When Mg2HfSiAs4 (space group I-4) is calculated with AM05 (remark: doubtful: it includes the strain energy of another functional's geometry), the energy of mixing ΔE_mix (reference states: MgSiAs2 and MgHfAs2, both in space group I-42d) is 33.93 meV atom⁻¹.